Computed values

When a Zn atom (neighbours O at 1.90, 1.93 and 1.96 Å; H at 1.73 Å; nearest metal In at 3.04 Å; 1.73 Å from the defect) at interstitial H (charge -1; as H on metal; nearest metals Zn at 1.7 Å, In at 1.8 Å, In at 2.8 Å, Ga at 3.3 Å and Zn at 3.5 Å) in InGaZnO4 (amorphous, quench rate = 3 K/ps) is calculated with DFT (r2SCAN) (remark: not checked against measurements; a learned potential made the glass; usually not the lowest form at this charge; without the cell's charged background, about 0.2 eV higher per unit of positive charge; with the core hole its sign may differ), the initial-state contribution to the Zn 1s binding energy shift from the average over Zn atoms in the defect-free film is 0.21 eV and the change in the atom's initial-state Zn 1s binding energy on introducing the defect is 0.36 eV.